According to DFT (PBEsol), YInSc2Te2 in No. 99 (remark: doubtful: the cell and its end members may not have kept one structure) has an YScTe–InScTe mixing energy (P4/nmm endmembers as reference) of 56.35 meV per atom.
At the r2SCAN+rVV10 level, YIn3Sc4Te4 in No. 107 (remark: doubtful: it includes the strain energy of another functional's geometry) shows an YScTe–InScTe mixing energy (P4/nmm endmembers as reference) of 68.75 meV per atom.
According to TM, Y3InSc4Te4 in No. 107 (remark: doubtful: the cell and its end members may not have kept one structure) has an YScTe–InScTe mixing energy (P4/nmm endmembers as reference) of 45.63 meV per atom.